Within B3LYP-D4/C-PCM, the fourth transition state in the aqueous cleavage of the Si-Ge bond of Si(GeH3)F2-GeH3 (a cluster model of SiGe) by HF2⁻ (3 further explicit waters, etchant at 1 mol/L, associative path; at this point: H transfer) is found to have a Si–Ge distance to the leaving group of 5.369 Å and an imaginary frequency magnitude of 323 cm⁻¹.
Within r2SCAN, the bound vacancy–iodine pair in Ir [Fm-3m, no. 225] (exposed to I2 gas at 1 bar, equilibrium vacancy population, compound formation suppressed) (remark: not checked against measurements) is found to have a base-10 logarithm of the solid solubility of iodine at 100 °C in atoms per matrix atom of -70.2, a base-10 logarithm of the solid solubility of iodine at 400 °C in atoms per matrix atom of -40.8 and a base-10 logarithm of the solid solubility of iodine at 800 °C in atoms per matrix atom of -27.2.